* rupture of the Zr–O linkage of Zr(OSiH3)2(OH)–OSiH3 (a molecular model of zirconium silicate) on reaction with HCl in water, 3 further explicit waters, etchant at 1 mol/L, its parts already together, a path on which the metal first binds the new group: ωB97M-V/C-PCM//B3LYP-D4 (remark: this method missed its lab check; includes the metal's uptake of water; the metal may hold too few waters; forms with a further bridge, which can be much lower, were left out) G(product complex) − G(separated reactants) at 25 °C -63.5 kJ mol⁻¹
* N on O's site near the interface of amorphous HfO2 on amorphous In3GaZn2O8, 0.5 Å into the amorphous HfO2 from interface 1, at a site bonded to 2 Hf + 1 In + 1 Zn, Fermi level at the VBM of amorphous In3GaZn2O8, against N2 molecules and O2 molecules: r²SCAN (remark: one site in one model; not checked against measurements) formation energy (q = 0) 5.06 eV, formation energy (q = -1) 5.20 eV